When MgMnTe₂ (space group No. 115) (uniaxial [001] strain of -1.2%) is calculated with PBE, the net spin moment is 0.00 μB/atom.

In experiments on unstrained ScN (Fm-3m), the band gap is 0.9 eV. We ran B3LYP on ScN (space group No. 216) (with the lattice vectors of InN) and found that its calculated bandgap energy is 3.99 eV.

Experimentally, BN (P-6m2) has a = 2.504, c = 6.661 Å (α, hexagonal). Experimentally, BN (hexagonal B12) has a density of 2.25 g/cm³ (X-ray density). When BN (space group No. 187) is calculated with rev-vdW-DF2, the mass per unit volume is 2.319 g/cm^3, the mean nearest-neighbour distance is 1.451 angstrom, the a-axis lattice constant is 2.513 angstrom, the cell length c is 6.498 angstrom and the minimum nearest-neighbour distance for B is 1.451 angstrom.

We ran AM05 on Ga₈P₃As₃Sb₂ (space group No. 6) (sheared by +5.4% between the [001] and [010] axes) (remark: doubtful: the gap is so narrow that the bands may be crossed or inverted) and found that its calculated bandgap energy is 0.05 eV.

When Al₂SeS (space group No. 187) ((0001)-plane biaxial strain: +0.8%) is calculated with PBE+D3(BJ), the strain energy per atom is 1.070 meV/atom and the mean in-plane normal stress in the tension-positive convention is 0.961 GPa.

We ran PBE on NaSr2CBr (space group P4mm) (-0.75% uniaxial strain along [100]) and found that its calculated bandgap energy is 0.00 eV.

We ran Tersoff (force field) on lonsdaleite Ge ((0001)-plane biaxial strain: +1.5%, cell clamped out of plane) and found that its strain energy per atom is 6.023 meV/atom and its mean in-plane normal stress in the tension-positive convention is 2.742 GPa.

We ran PET-OMAD-S (machine-learned potential) on NbTi₃C₄ (space group No. 47) ((001)-plane biaxial strain: -2.4%) and found that its mean atomic volume is 9.8 Å³/atom.